crystal & symmetry & theory & bandgap calculated with G0W0 [eV] \\
\hline
Ra$_{2}$P$_{2}$S$_{6}$ & P-3m1, No. 164 & G0W0@r2SCAN & 3.62 \\